[vdW-DF2] Sb4As2Te3Se (Cm) (remark: doubtful: it includes the strain energy of another functional's geometry): energy of mixing from Sb2AsTe2 and Sb2AsSe2 in the C2/m structure = 6.765 meV/atom